Calculated properties

Co4Cu (space group I4/m) by PBEsol => mean density of states in a window of roughly ±0.2 eV centred on E_F 0.923 states/eV per atom, spin polarisation of the electronic states near the Fermi level -62.63 %, largest on-site spin moment 1.638 Bohr magnetons
Mn2NbS4 (space group C2/m) by PBEsol => mean density of states in a window of roughly ±0.2 eV centred on E_F 0.639 states/eV per atom, spin polarisation of the electronic states near the Fermi level -20.86 %, largest on-site spin moment 2.139 Bohr magnetons
Zr2IrRh3 (space group R-3m) by LAK => mean density of states in a window of roughly ±0.2 eV centred on E_F 0.966 states/eV per atom
Cd3SnSe3Te (space group Amm2), constrained to the Pb3SnSe3Te lattice by r2SCAN+rVV10 => mean density of states in a window of roughly ±0.2 eV centred on E_F 0.072 states/eV per atom
NiPd3InBi (space group P3m1) by HSE06 => mean density of states in a window of roughly ±0.2 eV centred on E_F 0.406 states/eV per atom
RuCo2Al3 (space group P4/mmm) by MVS => mean density of states in a window of roughly ±0.2 eV centred on E_F 0.423 states/eV per atom
TiCoSi (space group P-62m), +2.25% shear, axes [11-20] and [0001] by MS-B86bl => mean density of states in a window of roughly ±0.2 eV centred on E_F 0.650 states/eV per atom
mitrofanovite Pt3Te4 (space group R-3m), at 0.5 GPa by SOGGA => mean density of states in a window of roughly ±0.2 eV centred on E_F 0.313 states/eV per atom
Hf3Ti2In3 (space group Immm), +2.4% shear, axes [001] and [100] by optB88-vdW => mean density of states in a window of roughly ±0.2 eV centred on E_F 0.822 states/eV per atom
Ru3Ni (space group Pmm2) by LAK => mean density of states in a window of roughly ±0.2 eV centred on E_F 1.041 states/eV per atom, mean Fermi velocity ⟨v_F⟩ 3.462 10⁵ m/s
EuCu4P3 (space group P4/mmm) by PBEsol+SOC => mean density of states in a window of roughly ±0.2 eV centred on E_F 0.504 states/eV per atom, largest on-site spin moment 6.413 Bohr magnetons, largest magnitude of the atomic orbital moment μ_L 0.325 Bohr magnetons
CaPtGa6 (space group P4/mmm), +0.5% biaxial strain in the (001) plane by vdW-DF-C09 => mean density of states in a window of roughly ±0.2 eV centred on E_F 0.274 states/eV per atom
PtAg3 (space group Pm-3m), +2.4% shear, axes [001] and [110] by optB86b-vdW => mean density of states in a window of roughly ±0.2 eV centred on E_F 0.276 states/eV per atom, mean Fermi velocity ⟨v_F⟩ 8.708 10⁵ m/s, energy relative to the unstrained structure 1.560 meV per atom, τ_shear 1.376 GPa
Ti2V2C3 (space group R3m), (0001) biaxial strain, ε_∥ = +2%, ε_⊥ = 0 by LAK => mean density of states in a window of roughly ±0.2 eV centred on E_F 0.375 states/eV per atom
BaSr2RhO5 (space group Immm) by r2SCAN (remark: doubtful: the average over energy may be far from the value at the Fermi level itself, and can even change the other way) => mean density of states in a window of roughly ±0.2 eV centred on E_F 0.422 states/eV per atom
Mg5PdIn2 (space group I4/mmm), (001) biaxial strain, ε_∥ = +1%, ε_⊥ = 0 by r2SCAN (remark: doubtful) => mean density of states in a window of roughly ±0.2 eV centred on E_F 0.311 states/eV per atom